First-principles data

Na<sub>16</sub>WMo<sub>7</sub>O<sub>32</sub> (space group P-43m), Na interstitial (Na<sub>i</sub>) | r2SCAN | binding energy of one added Na atom -1.97 eV | voltage for one added Na atom -1.97 V | volume that one added Na atom takes up 21.0 Å³ | change of the cell's net moment with one Na atom added 1 μB | voltage at which the first Na enters -1.97 V